HfNbNiSi2 [#12], cobalt on the nickel site, 1/6 substitution | GAM | DOS near EF (about ±0.4 eV) 0.526 states/eV per atom
Tl2CuNiF6 [#123], neutral vacancy on the thallium sublattice, 30-atom simulation cell | GGA-PBEsol (remark: not the ground state; doubtful) | DOS near EF (about ±0.4 eV) 0.538 states/eV per atom | spin polarization near the Fermi level -15.60 % | total magnetization of the cell 3.823 μB | largest atomic spin magnetic moment 1.623 μB
ordered SrTa0.5Nb0.5O3 [#123], neutral tantalum interstitial, 30-atom simulation cell | r²SCAN | DOS near EF (about ±0.4 eV) 0.270 states/eV per atom
Ca2CoPtN [#123] | GAM | DOS near EF (about ±0.4 eV) 0.524 states/eV per atom